formula	space group	case	functional	result
GaIn3N6Sc2	C2/m	-	PET-OMAD-S (machine-learned potential)	bulk elastic modulus 180 GPa
CuLaO3	R-3c	Ge dopant on a Cu site (Ge_Cu), 1/8 substitution	PBEsol	density of states within about 0.4 eV of the Fermi energy 0.279 states/eV per atom